First-principles data

Within r2SCAN, NiAl2 [P-62m] is found to have a theoretical density of 4.76 g cm⁻³, an energy relative to competing phases of 96 meV/atom, a cohesive energy of 4.39 eV per atom and a N(EF) of 0.36 per eV per atom.

Within r2SCAN, Cr7N [P4/nmm] is found to have a theoretical density of 6.55 g cm⁻³, an energy relative to competing phases of 9 meV/atom, a cohesive energy of 3.86 eV per atom and a N(EF) of 0.09 per eV per atom.

Within r2SCAN, Co2WNb [P-3, No. 147] is found to have a theoretical density of 11.60 g cm⁻³, an energy relative to competing phases of 73 meV/atom and a cohesive energy of 5.96 eV per atom.

Within r2SCAN, BeSr2Ba2O5 [Pmc21, No. 26] is found to have a theoretical density of 5.24 g cm⁻³, an energy relative to competing phases of 27 meV/atom and a cohesive energy of 5.46 eV per atom.

HgCuPCl [P-1, No. 2] was studied in r2SCAN+rVV10, where its theoretical density equals 6.71 g cm⁻³, its energy relative to competing phases equals 38 meV/atom, its cohesive energy equals 2.84 eV per atom and its N(EF) equals 0.16 per eV per atom.

Within r2SCAN+rVV10, Sn3ZnSb2 [Pmma, No. 51] is found to have a theoretical density of 5.69 g cm⁻³, an energy relative to competing phases of 11 meV/atom, a cohesive energy of 2.99 eV per atom and a N(EF) of 0.03 per eV per atom.

MgSbTe [P-3m1] was studied in r2SCAN+rVV10, where its theoretical density equals 4.45 g cm⁻³, its energy relative to competing phases equals 132 meV/atom, its cohesive energy equals 2.93 eV per atom and its N(EF) equals 0.00 per eV per atom.

RhFeCa3O6 [R-3c, No. 167] was studied in r2SCAN+U, where its theoretical density equals 4.79 g cm⁻³ and its energy relative to competing phases equals 10 meV/atom.